With r²SCAN on HSE06 geometries, we obtain for the C$_{i}$–O$_{i}$ center in 4H-silicon carbide (4H polytype, charge -1, spin 1/2, about Cs symmetry, nucleus: C with 1 C at 1.41 Å, 1 O at 1.42 Å and 2 Si at 1.83 to 1.84 Å, part of the defect, 1.41 Å from the atom with the most spin) a spin-up minus spin-down electron count in the atom's Voronoi cell of 0.070 electrons.
With PBEsol on HSE06 geometries, we obtain for interstitial Fe next to interstitial H in diamond cubic Si (space group Fd-3m) (charge +1, spin 1, about Cs symmetry, nucleus: Fe with 9 Si at 2.30 to 2.83 Å, part of the defect and with the most spin) a spin-up minus spin-down electron count in the atom's Voronoi cell of 1.750 electrons.
With DD-PBE0 on HSE06 geometries, we obtain for the N$_{i}$ defect in β-silicon nitride (charge 0, spin 1/2, about Cs symmetry, nucleus: Si with 4 N at 1.68 to 1.71 Å, 1.68 Å from the atom with the most spin) a spin-up minus spin-down electron count in the atom's Voronoi cell of 0.025 electrons.
With r²SCAN on HSE06 geometries, we obtain for the C$_{i}$–C$_{i}$ center in diamond (carbon) (charge -1, spin 1/2, about C1 symmetry, nucleus: C with 4 C at 1.49 to 1.58 Å, 4.11 Å from the atom with the most spin) a spin-up minus spin-down electron count in the atom's Voronoi cell of 0.040 electrons.
With PBEsol on HSE06 geometries, we obtain for the Na$_{Hf}$ defect in monoclinic hafnium oxide (space group P2$_1$/c) (charge -2, spin 1/2, about C1 symmetry, nucleus: Hf with 7 O at 2.04 to 2.26 Å, 4.01 Å from the atom with the most spin) (remark: this charge is never the stable one) a spin-up minus spin-down electron count in the atom's Voronoi cell of 0.008 electrons.
Calculations on the Fe$_{Hf}$ defect in ordered Hf$_{0.5}$Zr$_{0.5}$O$_2$ (space group Pc) (polar orthorhombic phase, Hf and Zr in alternate (001) planes, charge -1, spin 5/2, about C1 symmetry, nucleus: Fe with 6 O at 1.97 to 2.23 Å, part of the defect and with the most spin) with DD-PBE0 on HSE06 geometries yield a spin-up minus spin-down electron count in the atom's Voronoi cell of 4.276 electrons.
Calculations on the N$_{O}$ defect in cassiterite (tin dioxide) (charge +1, spin 1, about Cs symmetry, nucleus: Sn with 5 O at 1.99 to 2.06 Å and 1 N at 2.43 Å, 2.43 Å from the atom with the most spin) with PBEsol on HSE06 geometries (remark: this charge is never the stable one) yield a spin-up minus spin-down electron count in the atom's Voronoi cell of 0.009 electrons.
Calculations on the Sc$_{Si}$ defect in alpha-quartz silica (space group P3$_2$21) (charge 0, spin 1/2, about C1 symmetry, nucleus: Si with 4 O at 1.60 to 1.63 Å, 4.17 Å from the atom with the most spin) with PBEsol on HSE06 geometries (remark: HSE06, which gave the structure, may spread the hole too far) yield a spin-up minus spin-down electron count in the atom's Voronoi cell of 0.000 electrons.
With HSE06, we obtain for the V$_{Ge}$ defect in zinc-blende Si$_{0.5}$Ge$_{0.5}$ (space group F$\bar{4}$3m) (an ordered alloy, charge -2, spin 1, about D2d symmetry, nucleus: Ge with 4 Si at 2.40 to 2.42 Å, 6.37 Å from the atom with the most spin, mean of 4 alike) (remark: a lower, rearranged state exists; the state is in doubt) a spin-up minus spin-down electron count in the atom's Voronoi cell of 0.015 electrons, a local s-channel spin population (PAW-sphere projection) of 0.001 electrons, a PAW-sphere p spin population of the atom of 0.008 electrons and a d-projected spin magnetization within the atom's PAW sphere of 0.001 electrons.
Calculations on the C$_{N}$–V$_{N}$ center in sinoite (disilicon dinitride oxide) (charge -1, spin 1/2, about C1 symmetry, nucleus: Si with 1 O at 1.64 Å and 2 N at 1.72 to 1.75 Å, with the most spin) with HSE06 yield a spin-up minus spin-down electron count in the atom's Voronoi cell of 0.416 electrons, a local s-channel spin population (PAW-sphere projection) of 0.087 electrons, a PAW-sphere p spin population of the atom of 0.136 electrons and a d-projected spin magnetization within the atom's PAW sphere of 0.009 electrons.
With HSE06, we obtain for the V$_{Ga}$–V$_{P}$ center in gallium phosphide (charge +1, spin 1/2, about Cs symmetry, nucleus: P with 4 Ga at 2.36 to 2.38 Å, 3.84 Å from the atom with the most spin) a spin-up minus spin-down electron count in the atom's Voronoi cell of 0.039 electrons, a local s-channel spin population (PAW-sphere projection) of 0.002 electrons and a PAW-sphere p spin population of the atom of 0.024 electrons.
With HSE06, we obtain for the Sc$_{In}$ defect in bixbyite indium oxide (charge +1, spin 1/2, on the In site with 6 O at a mean 2.19 Å, about C1 symmetry, nucleus: Sc with 6 O at 2.06 to 2.21 Å, part of the defect, 2.19 Å from the atom with the most spin) a spin-up minus spin-down electron count in the atom's Voronoi cell of -0.012 electrons, a local s-channel spin population (PAW-sphere projection) of -0.002 electrons, a PAW-sphere p spin population of the atom of -0.003 electrons and a d-projected spin magnetization within the atom's PAW sphere of -0.011 electrons.
With HSE06, we obtain for a vacancy of O next to a vacancy of O in monoclinic ZrO2 (space group P21/c) (charge +1, spin 1/2, on the O site with 4 Zr at a mean 2.21 Å and the O site with 3 Zr at a mean 2.09 Å, about C1 symmetry, nucleus: Zr with 6 O at 2.05 to 2.18 Å, 4.14 Å from the atom with the most spin) a spin-up minus spin-down electron count in the atom's Voronoi cell of 0.178 electrons, a local s-channel spin population (PAW-sphere projection) of 0.013 electrons, a PAW-sphere p spin population of the atom of 0.005 electrons, a d-projected spin magnetization within the atom's PAW sphere of 0.053 electrons and a f-electron spin density integrated over the atomic PAW sphere of 0.001 electrons.
With r²SCAN on HSE06 geometries, we obtain for the P$_{i}$ defect in indium phosphide (charge 0, spin 1/2, about Cs symmetry, nucleus: P with 4 In at 2.53 to 2.56 Å, 4.93 Å from the atom with the most spin, mean of 2 alike) a spin-up minus spin-down electron count in the atom's Voronoi cell of 0.030 electrons.
Calculations on the Hf$_{In}$–V$_{Zn}$ center in IGZO (space group P2/m) (Ga and Zn ordered in rows, charge 0, spin 1/2, on the In site with 6 O at a mean 2.19 Å, about C1 symmetry, nucleus: In with 6 O at 2.11 to 2.24 Å, 4.75 Å from the atom with the most spin) with HSE06 (remark: this charge is never the stable one) yield a spin-up minus spin-down electron count in the atom's Voronoi cell of 0.000 electrons.
With r²SCAN on HSE06 geometries, we obtain for the V$_{Ga}$–H$_{i}$ center in gallium arsenide (charge 0, spin 1, about Cs symmetry, nucleus: Ga with 4 As at 2.45 to 2.47 Å, 2.45 Å from the atom with the most spin, mean of 2 alike) (remark: the ground state is unsure) a spin-up minus spin-down electron count in the atom's Voronoi cell of 0.018 electrons.